{"compound": "ordered Hf0.5Zr0.5O2", "space_group": "I4_1/a, tetragonal", "system": "neutral Zr vacancy defect, relative to the pure elements, supercell of 24 atoms", "method": "BLYP", "remark": "doubtful: it includes the strain energy of another functional's geometry", "formation energy [eV]": 15.81}
{"compound": "gamma-CuI", "system": "neutral native I interstitial, supercell size: 32 atoms, chemical potential limit: I-rich", "method": "PET-OMat-S+D3(BJ) (machine-learned potential)", "formation energy [eV]": 1.52}
{"compound": "YAl2In2N5 (yttrium aluminum indium nitride)", "space_group": "R3m, rhombohedral", "system": "neutral native N interstitial, relative to the pure elements, supercell of 40 atoms", "method": "DFT-PBE", "remark": "doubtful: it includes the strain energy of another functional's geometry", "formation energy [eV]": 2.38}
{"compound": "CuGaS2 (copper gallium sulfide)", "space_group": "P3m1, trigonal", "system": "neutral S vacancy defect (next to 3 Cu and 1 Ga), referenced to the elemental phases, 36 atoms per supercell, biaxial ε∥ = -4.5% in (0001)", "method": "WC", "remark": "doubtful: it includes the strain energy of another functional's geometry", "formation energy [eV]": 1.06}
{"compound": "Si2GeN4", "space_group": "P2_1/m, monoclinic", "system": "neutral O at an interstitial site, relative to the pure elements, supercell of 28 atoms", "method": "DFT-r2SCAN", "remark": "doubtful: it includes the strain energy of another functional's geometry", "formation energy [eV]": 1.48}
{"compound": "ZrSiS", "space_group": "P4/nmm, tetragonal", "system": "neutral Si vacancy defect, referenced to the elemental phases, 24 atoms per supercell, biaxial ε∥ = -2.4% in (001)", "method": "LAK", "remark": "doubtful: it includes the strain energy of another functional's geometry", "formation energy [eV]": 1.74}
{"compound": "MgZnO2", "space_group": "C2/m", "system": "neutral Zn vacancy (site 1 of 2), 24-atom cell, from the pure elements", "method": "SevenNet-l3i5 (machine-learned potential)", "formation energy [eV]": 3.97}
{"compound": "WMoSTe3", "space_group": "P3m1, trigonal", "system": "neutral Cu at an interstitial site, relative to the pure elements, supercell of 24 atoms", "method": "DFT (LDA)", "remark": "doubtful: it includes the strain energy of another functional's geometry", "formation energy [eV]": 0.91}
{"compound": "Cu2GaInO4 (copper gallium indium oxide)", "space_group": "P-3m1, trigonal", "system": "neutral Ga vacancy defect, relative to the pure elements, supercell of 32 atoms", "method": "DFT (LDA)", "remark": "doubtful: it includes the strain energy of another functional's geometry", "formation energy [eV]": 6.66}
{"compound": "ordered AlP0.5As0.5", "space_group": "R3m, rhombohedral", "system": "neutral Al vacancy defect (next to 1 As and 3 P), +1.2% biaxial strain in the (0001) plane (cubic {111}), 52-atom supercell, referenced to the pure elements", "method": "DFT-PBEsol", "formation energy [eV]": 4.73}
{"compound": "ordered GaTe0.5Se0.5", "space_group": "P3m1, trigonal", "system": "neutral Ga vacancy defect (site 4 of 8), relative to the pure elements, supercell of 48 atoms", "method": "PBE+D3(BJ)", "formation energy [eV]": 1.57}
{"compound": "TaNb3AsP3", "space_group": "Pmm2, orthorhombic", "system": "neutral antisite Ta on the Nb sublattice (next to 2 As and 4 P), relative to the pure elements, supercell of 32 atoms", "method": "r2SCAN+SOC", "remark": "doubtful: it includes the strain energy of another functional's geometry", "formation energy [eV]": 0.23}
{"compound": "GaP (gallium phosphide)", "system": "neutral Ga vacancy defect, supercell size: 32 atoms, chemical potential limit: P-rich", "method": "r2SCAN+D3(BJ)-ATM", "remark": "doubtful: it includes the strain energy of another functional's geometry", "formation energy [eV]": 3.86}
{"compound": "ordered Si0.5Ge0.5", "space_group": "P2_1, monoclinic", "system": "neutral Si vacancy defect (site 7 of 8), supercell size: 32 atoms, chemical potential limit: Ge-rich", "method": "SevenNet-l3i5 (machine-learned potential)", "formation energy [eV]": 1.88}
{"compound": "Pb3Sn2S5", "space_group": "C2/m", "system": "neutral Pb vacancy (site 2 of 2), 30-atom cell, from the pure elements", "method": "DFT-r2SCAN", "remark": "doubtful", "formation energy [eV]": 1.02}
{"compound": "orthorhombic Li2NiO2", "system": "neutral O vacancy defect, relative to the pure elements, supercell of 45 atoms", "method": "SCAN", "remark": "doubtful: it includes the strain energy of another functional's geometry", "formation energy [eV]": 4.75}
{"compound": "intermetallic Cu5AuSn2", "space_group": "Amm2, orthorhombic", "system": "neutral antisite Sn on the Cu sublattice (site 3 of 3), relative to the pure elements, supercell of 32 atoms", "method": "DFT-r2SCAN", "formation energy [eV]": 1.41}
{"compound": "LaCuOSe", "space_group": "P4/nmm", "system": "neutral Cu-on-Se antisite, 32-atom cell, from the pure elements", "method": "DFT-r2SCAN", "formation energy [eV]": 3.89}
{"compound": "MoGeSi", "space_group": "I4mm, tetragonal", "system": "neutral antisite Ge on the Si sublattice, relative to the pure elements, supercell of 27 atoms", "method": "DFT (LDA)", "remark": "doubtful: it includes the strain energy of another functional's geometry", "formation energy [eV]": 0.47}
{"compound": "wurtzite MgO", "space_group": "P6_3mc, hexagonal", "system": "neutral native O interstitial, supercell size: 48 atoms, chemical potential limit: O-rich", "method": "optB88-vdW", "remark": "doubtful: it includes the strain energy of another functional's geometry", "formation energy [eV]": 1.26}
{"compound": "TiCoGe2Si2", "space_group": "R3m", "system": "neutral Si vacancy (10-fold site), 24-atom cell, from the pure elements", "method": "DFT-PBE", "formation energy [eV]": 1.74}
{"compound": "Ba2ZrSnO6", "space_group": "Fm-3m", "system": "neutral Zr vacancy, 40-atom cell, from the pure elements", "method": "DFT-PBE", "remark": "doubtful: it includes the strain energy of another functional's geometry", "formation energy [eV]": 16.19}
{"compound": "VWN2", "space_group": "Imm2", "system": "neutral W vacancy, 32-atom cell, from the pure elements", "method": "r2SCAN+SOC", "remark": "doubtful: it includes the strain energy of another functional's geometry", "formation energy [eV]": -0.15}
{"compound": "SnGe3Si8", "space_group": "P3m1, trigonal", "system": "neutral Ge vacancy defect (site 2 of 3), relative to the pure elements, supercell of 36 atoms", "method": "PET-OMat-S (machine-learned potential)", "formation energy [eV]": 3.48}